{"compound": "a-InGaZnO4 (low density, 4.75 g/cc)", "system": "In atom (bonded to 5 O; to 6 O without the defect; 2.25 Å from the defect) at an O vacancy (charge +2; the missing O was bonded to 3 In and 1 Ga; nearest metals In at 2.0 Å, In at 2.2 Å, Ga at 2.4 Å, In at 2.8 Å and Zn at 3.6 Å)", "method": "HSE06 on r2SCAN geometries", "remark": "such values missed their lab check, which had only other elements; a learned potential made the glass; includes a lasting rearrangement of the glass", "¹¹⁵In quadrupolar coupling constant C_Q [MHz]": -117}